{"formula": "C18H20Br2N4O6", "sg": "P-1", "xc": "r2SCAN+rVV10", "average partial charge on carbon by Bader partitioning [e]": 0.52, "average partial charge on hydrogen by Bader partitioning [e]": 0.18, "average partial charge on oxygen by Bader partitioning [e]": -1.25, "average partial charge on nitrogen by Bader partitioning [e]": -1.34, "average partial charge on bromine by Bader partitioning [e]": -0.05}